| crystal | space group | functional | result |
|---|---|---|---|
| BFe2Si2Y2 | C2/m, #12 | r2SCAN | product of resistivity and electron mean free path along the least favourable axis 92.1 ×10⁻¹⁶ Ω m² |
| La-Pd-Au-Ga compound LaPdAuGa2 | P4/nmm, #129 | r2SCAN | product of resistivity and electron mean free path along the least favourable axis 54.2 ×10⁻¹⁶ Ω m² |
| Sc-Zr-Ag compound Sc2ZrAg6 | C2/m, #12 | r2SCAN | product of resistivity and electron mean free path along the least favourable axis 41.8 ×10⁻¹⁶ Ω m² |
| HPTi | P-6m2, #187 | r2SCAN | product of resistivity and electron mean free path along the least favourable axis 337 ×10⁻¹⁶ Ω m² |
| Sc-Co-In compound Sc5Co2In4 | Pbam, #55 | r2SCAN | product of resistivity and electron mean free path along the least favourable axis 49.8 ×10⁻¹⁶ Ω m² |
| sodium magnesium iridium oxide Na2MgIrO4 | P2/m, #10 | r2SCAN | product of resistivity and electron mean free path along the least favourable axis 309 ×10⁻¹⁶ Ω m²; current spin polarization -100 % |
| Hf2ZrNiCu2Ga3 | Amm2 | r2SCAN | product of resistivity and electron mean free path along the least favourable axis 49.1 ×10⁻¹⁶ Ω m² |
| Pd-Pt-Bi compound PdPt5Bi | P4/mmm, #123 | r2SCAN | product of resistivity and electron mean free path along the least favourable axis 12.5 ×10⁻¹⁶ Ω m² |
| Mg-Ni-Al compound MgNi4Al3 | P4/mmm, #123 | r2SCAN | product of resistivity and electron mean free path along the least favourable axis 15.7 ×10⁻¹⁶ Ω m² |
| MgPd4Cu3 | P4/mmm | r2SCAN | product of resistivity and electron mean free path along the least favourable axis 14.0 ×10⁻¹⁶ Ω m² |
| Co5NiIr6 | Immm | r2SCAN | product of resistivity and electron mean free path along the least favourable axis 11.2 ×10⁻¹⁶ Ω m² |
| Ag-Zn-Sn compound Ag9Zn2Sn | P4/mmm, #123 | r2SCAN | product of resistivity and electron mean free path along the least favourable axis 18.3 ×10⁻¹⁶ Ω m² |
| LuNiAl | P-62m | r2SCAN | product of resistivity and electron mean free path along the least favourable axis 17.6 ×10⁻¹⁶ Ω m² |
| Si2Te2Ti5 | Cmce, #64 | r2SCAN | product of resistivity and electron mean free path along the least favourable axis 69.7 ×10⁻¹⁶ Ω m² |
| hafnium nitride Hf5N4 | I4/m, #87 | r2SCAN | product of resistivity and electron mean free path along the least favourable axis 23.8 ×10⁻¹⁶ Ω m² |
| Hf3Cu | P4/mmm | r2SCAN | product of resistivity and electron mean free path along the least favourable axis 34.1 ×10⁻¹⁶ Ω m² |
| GeMnO | Cm, #8 | r2SCAN | product of resistivity and electron mean free path along the least favourable axis 245 ×10⁻¹⁶ Ω m² |
| Ag6SiF12 | R-3 | r2SCAN | product of resistivity and electron mean free path along the least favourable axis 374 ×10⁻¹⁶ Ω m²; current spin polarization -100 % |
| Pt-Ag compound Pt3Ag | Cmmm, #65 | r2SCAN | product of resistivity and electron mean free path along the least favourable axis 7.69 ×10⁻¹⁶ Ω m² |
| gold copper germanide Au2CuGe | P4/mmm, #123 | r2SCAN | product of resistivity and electron mean free path along the least favourable axis 11.6 ×10⁻¹⁶ Ω m² |
| Sc-Ni-Rh-Ag compound Sc4NiRh2Ag | R-3m, #166 | r2SCAN | product of resistivity and electron mean free path along the least favourable axis 11.1 ×10⁻¹⁶ Ω m² |
| calcium zinc antimonide Ca2ZnSb | Amm2, #38 | r2SCAN+rVV10 | product of resistivity and electron mean free path along the least favourable axis 200 ×10⁻¹⁶ Ω m² |
| scandium titanium arsenide ScTiAs | I4/mmm, #139 | r2SCAN | product of resistivity and electron mean free path along the least favourable axis 31.8 ×10⁻¹⁶ Ω m² |
| Ta-Cr-Ir compound TaCrIr2 | P4/mmm, #123 | r2SCAN | product of resistivity and electron mean free path along the least favourable axis 22.4 ×10⁻¹⁶ Ω m² |